First-principles data

Crystal & Functional & Remark & Enthalpy of the singlet transition state for step 1 of 2 relative to the separated reactants at 298 K [kJ/mol] \\
\hline
the gas-phase ligand exchange Ti(N(CH3)2)3Cp + AlH3 → TiH(N(CH3)2)3 + AlH2Cp & PW6B95-D3(BJ)//ωB97X-D3(BJ) & not checked against measurements & -1.9 \\